DFT-r2SCAN gives Sc2MgCu2 (C2/m) (spin-paired calculation) a calculated bandgap energy of 0.00 eV.
DFT-PBEsol gives ScPtAl (Pnma) a calculated bandgap energy of 0.00 eV.
DFT-HSE06 predicts that Ca2InTaO6 (I4/m) has a calculated bandgap energy of 5.72 eV.
DD-RSH-CAM with spin-orbit coupling predicts that Ba2PI (R-3m) has a calculated bandgap energy of 2.36 eV.